Calculated properties

crystal, symmetry, functional, c-axis hole effective mass [m₀]
RuAgLi2F8, Cmmm, r2SCAN meta-GGA, 0.38